crystal	space group	method	remark	lowest optical phonon at the zone centre (negative if imaginary) [cm⁻¹]	mean lattice thermal conductivity at 300 K [W/(m K)]	lattice thermal conductivity across the c axis at 300 K [W/(m K)]	lattice thermal conductivity along the c axis at 300 K [W/(m K)]	mean lattice thermal conductivity at 300 K with a single isotope of each element [W/(m K)]
InGa2Bi3	I-4m2	PET-OMAD-S (machine-learned potential)	metallic, and in good metals electrons carry most of the heat; the lattice part leaves out scattering by electrons, so may be too high	26.45	3.482	3.700	3.045	3.487